We ran HSE12s on the (11-20) surface of NaBeP (P-6m2) (3.7 Å film) and found that its conduction band minimum below the vacuum level is 1.92 eV.

We ran GGA-PBEsol on the (110) surface of CsPSSe2 (Immm) (17.0 Å film) and found that its conduction band minimum below the vacuum level is 3.53 eV.

We ran LAK on β-Ge3N4 (0001) (P6_3/m) (7.7 Å thin film) and found that its conduction band minimum below the vacuum level is 4.73 eV.

We ran sX-LDA on Ga(In) in a sheet of InSiTe3 (substituted fraction x = 1/6) and found that its conduction band minimum below the vacuum level is 4.72 eV.

When the (100) surface of AgHg2AlSe4 (I-42m) (15.0 Å film) is calculated with GGA-PBEsol, the conduction band minimum below the vacuum level is 5.14 eV.

When CdZn2O3 (110) (I4/mmm) (6.7 Å thin film) is calculated with r2SCAN meta-GGA, the conduction band minimum below the vacuum level is 4.22 eV.

When Bi(Sn) in a sheet of Sn2GeS2Se4 (7.14% Bi-doped) is calculated with HISS, the conduction band minimum below the vacuum level is 6.04 eV.

We ran TASK on β-ZnMoO4 (001) (4.9 Å thin film) and found that its conduction band minimum below the vacuum level is 3.89 eV.

When the (001) surface of SrPo (Fm-3m) (6.8 Å film) is calculated with DFT-LDA, the conduction band minimum below the vacuum level is 3.22 eV.

We ran PBEsol+D3(BJ) on Bi5Sb7 (010) (Cm) (13.2 Å thin film) (remark: doubtful: the cells may differ in a second way, such as a distortion that only some of them made, so their differences needn't come from the stated change) and found that its conduction band minimum below the vacuum level is 4.29 eV.

We ran HSEsol on Hf2Pt2InSb (110) (I-42d) (4.5 Å thin film) and found that its conduction band minimum below the vacuum level is 3.93 eV.

We ran GGA-PBEsol on the (110) surface of HoOH (F-43m) (9.2 Å film) and found that its conduction band minimum below the vacuum level is 3.48 eV.